First-principles data

PBEsol gives B3N2P (I-4m2) (-1.5% biaxial strain in the (110) plane) an E_strained − E_unstrained of 7.063 meV atom⁻¹ and an average in-plane stress (σxx + σyy)/2 (tensile > 0) of -10.02 GPa.